Simulation summary

BaNpS3 [Pnma] by r2SCAN+rVV10 -> magnetic moment per atom 0.60 μ_B/atom